Calculated properties

r2SCAN run on tetragonal CaMgAlPN4 [I-4, #82] finished: density = 3.30 g/cm^3, energy relative to the most stable decomposition products = 50 meV/atom, cohesive energy (E_coh) = 5.02 eV/atom